Calculated properties

monoclinic YZrO3 in C2, #5 by r2SCAN meta-GGA → κ_lat along the a axis at 300 K from the phonon Boltzmann equation in r2SCAN 2.91 W/(m K), b-axis κl at T = 300 K obtained by solving the BTE with the r²SCAN functional 2.71 W/(m K), phonon thermal conductivity along the c axis at 300 K from r2SCAN Boltzmann transport calculations 2.73 W/(m K), phonon mean free path at which the normalized cumulative κL reaches 0.5 (BTE with r2SCAN, T = 300 K) 33.9 nm, isotope-pure κph at T = 300 K, averaged over directions (BTE, r2SCAN) 2.75 W/(m K), relative weight of four-phonon processes in the scattering of heat-conducting phonons at 300 K (r2SCAN Boltzmann transport) 10.9 %
CsInWO4BrCl in P-1 by r2SCAN meta-GGA → κ_lat along the a axis at 300 K from the phonon Boltzmann equation in r2SCAN 0.59 W/(m K), b-axis κl at T = 300 K obtained by solving the BTE with the r²SCAN functional 0.60 W/(m K), phonon thermal conductivity along the c axis at 300 K from r2SCAN Boltzmann transport calculations 0.38 W/(m K), phonon mean free path at which the normalized cumulative κL reaches 0.5 (BTE with r2SCAN, T = 300 K) 2.8 nm, isotope-pure κph at T = 300 K, averaged over directions (BTE, r2SCAN) 0.52 W/(m K), relative weight of four-phonon processes in the scattering of heat-conducting phonons at 300 K (r2SCAN Boltzmann transport) 24.5 %
monoclinic CuAu3Ga2Al2Te8 in P2, #3 by r2SCAN meta-GGA → κ_lat along the a axis at 300 K from the phonon Boltzmann equation in r2SCAN 0.41 W/(m K), b-axis κl at T = 300 K obtained by solving the BTE with the r²SCAN functional 0.37 W/(m K), phonon thermal conductivity along the c axis at 300 K from r2SCAN Boltzmann transport calculations 0.42 W/(m K), phonon mean free path at which the normalized cumulative κL reaches 0.5 (BTE with r2SCAN, T = 300 K) 5.9 nm, isotope-pure κph at T = 300 K, averaged over directions (BTE, r2SCAN) 0.40 W/(m K), relative weight of four-phonon processes in the scattering of heat-conducting phonons at 300 K (r2SCAN Boltzmann transport) 28.3 %
tetragonal ZnGa2GeN4 in I-42m, #121 by r2SCAN meta-GGA → κ_lat along the a axis at 300 K from the phonon Boltzmann equation in r2SCAN 84.71 W/(m K), b-axis κl at T = 300 K obtained by solving the BTE with the r²SCAN functional 84.71 W/(m K), phonon thermal conductivity along the c axis at 300 K from r2SCAN Boltzmann transport calculations 88.58 W/(m K), phonon mean free path at which the normalized cumulative κL reaches 0.5 (BTE with r2SCAN, T = 300 K) 330.3 nm, isotope-pure κph at T = 300 K, averaged over directions (BTE, r2SCAN) 95.37 W/(m K), relative weight of four-phonon processes in the scattering of heat-conducting phonons at 300 K (r2SCAN Boltzmann transport) 3.3 %
monoclinic Zn2BiSb3 in P21/c, #14 by r2SCAN meta-GGA → κ_lat along the a axis at 300 K from the phonon Boltzmann equation in r2SCAN 4.30 W/(m K), b-axis κl at T = 300 K obtained by solving the BTE with the r²SCAN functional 4.22 W/(m K), phonon thermal conductivity along the c axis at 300 K from r2SCAN Boltzmann transport calculations 6.32 W/(m K), phonon mean free path at which the normalized cumulative κL reaches 0.5 (BTE with r2SCAN, T = 300 K) 164.1 nm, isotope-pure κph at T = 300 K, averaged over directions (BTE, r2SCAN) 4.95 W/(m K), relative weight of four-phonon processes in the scattering of heat-conducting phonons at 300 K (r2SCAN Boltzmann transport) 11.6 %
AlSbO4 in P21/c by r2SCAN meta-GGA → κ_lat along the a axis at 300 K from the phonon Boltzmann equation in r2SCAN 30.51 W/(m K), b-axis κl at T = 300 K obtained by solving the BTE with the r²SCAN functional 20.02 W/(m K), phonon thermal conductivity along the c axis at 300 K from r2SCAN Boltzmann transport calculations 28.28 W/(m K), phonon mean free path at which the normalized cumulative κL reaches 0.5 (BTE with r2SCAN, T = 300 K) 56.6 nm, isotope-pure κph at T = 300 K, averaged over directions (BTE, r2SCAN) 24.53 W/(m K), relative weight of four-phonon processes in the scattering of heat-conducting phonons at 300 K (r2SCAN Boltzmann transport) 2.7 %
B3 BeS by r2SCAN meta-GGA → κ_lat along the a axis at 300 K from the phonon Boltzmann equation in r2SCAN 149.82 W/(m K), b-axis κl at T = 300 K obtained by solving the BTE with the r²SCAN functional 149.82 W/(m K), phonon thermal conductivity along the c axis at 300 K from r2SCAN Boltzmann transport calculations 149.82 W/(m K), phonon mean free path at which the normalized cumulative κL reaches 0.5 (BTE with r2SCAN, T = 300 K) 153.5 nm, isotope-pure κph at T = 300 K, averaged over directions (BTE, r2SCAN) 162.43 W/(m K), relative weight of four-phonon processes in the scattering of heat-conducting phonons at 300 K (r2SCAN Boltzmann transport) 5.1 %
CsRbInSb2 in Pnma by r2SCAN+rVV10 → κ_lat along the a axis at 300 K from the phonon Boltzmann equation in r2SCAN 0.41 W/(m K), b-axis κl at T = 300 K obtained by solving the BTE with the r²SCAN functional 0.36 W/(m K), phonon thermal conductivity along the c axis at 300 K from r2SCAN Boltzmann transport calculations 0.28 W/(m K), phonon mean free path at which the normalized cumulative κL reaches 0.5 (BTE with r2SCAN, T = 300 K) 14.9 nm, isotope-pure κph at T = 300 K, averaged over directions (BTE, r2SCAN) 0.35 W/(m K), relative weight of four-phonon processes in the scattering of heat-conducting phonons at 300 K (r2SCAN Boltzmann transport) 11.0 %
rhombohedral AcCdPO in R-3m, #166 by r2SCAN meta-GGA → κ_lat along the a axis at 300 K from the phonon Boltzmann equation in r2SCAN 6.34 W/(m K), b-axis κl at T = 300 K obtained by solving the BTE with the r²SCAN functional 6.34 W/(m K), phonon thermal conductivity along the c axis at 300 K from r2SCAN Boltzmann transport calculations 3.92 W/(m K), phonon mean free path at which the normalized cumulative κL reaches 0.5 (BTE with r2SCAN, T = 300 K) 45.0 nm, isotope-pure κph at T = 300 K, averaged over directions (BTE, r2SCAN) 5.59 W/(m K), relative weight of four-phonon processes in the scattering of heat-conducting phonons at 300 K (r2SCAN Boltzmann transport) 10.7 %
hexagonal RhBO3 in P63/m, #176 by r2SCAN meta-GGA → κ_lat along the a axis at 300 K from the phonon Boltzmann equation in r2SCAN 47.66 W/(m K), b-axis κl at T = 300 K obtained by solving the BTE with the r²SCAN functional 47.66 W/(m K), phonon thermal conductivity along the c axis at 300 K from r2SCAN Boltzmann transport calculations 85.95 W/(m K), phonon mean free path at which the normalized cumulative κL reaches 0.5 (BTE with r2SCAN, T = 300 K) 121.5 nm, isotope-pure κph at T = 300 K, averaged over directions (BTE, r2SCAN) 60.84 W/(m K), relative weight of four-phonon processes in the scattering of heat-conducting phonons at 300 K (r2SCAN Boltzmann transport) 10.0 %
2H delafossite AgAlO2 by r2SCAN meta-GGA → κ_lat along the a axis at 300 K from the phonon Boltzmann equation in r2SCAN 44.63 W/(m K), b-axis κl at T = 300 K obtained by solving the BTE with the r²SCAN functional 44.63 W/(m K), phonon thermal conductivity along the c axis at 300 K from r2SCAN Boltzmann transport calculations 39.37 W/(m K), phonon mean free path at which the normalized cumulative κL reaches 0.5 (BTE with r2SCAN, T = 300 K) 43.2 nm, isotope-pure κph at T = 300 K, averaged over directions (BTE, r2SCAN) 43.50 W/(m K), relative weight of four-phonon processes in the scattering of heat-conducting phonons at 300 K (r2SCAN Boltzmann transport) 12.0 %
Al4Rh2O9 in C2/m by r2SCAN meta-GGA → κ_lat along the a axis at 300 K from the phonon Boltzmann equation in r2SCAN 16.30 W/(m K), b-axis κl at T = 300 K obtained by solving the BTE with the r²SCAN functional 43.47 W/(m K), phonon thermal conductivity along the c axis at 300 K from r2SCAN Boltzmann transport calculations 14.90 W/(m K), phonon mean free path at which the normalized cumulative κL reaches 0.5 (BTE with r2SCAN, T = 300 K) 55.2 nm, isotope-pure κph at T = 300 K, averaged over directions (BTE, r2SCAN) 25.22 W/(m K), relative weight of four-phonon processes in the scattering of heat-conducting phonons at 300 K (r2SCAN Boltzmann transport) 5.8 %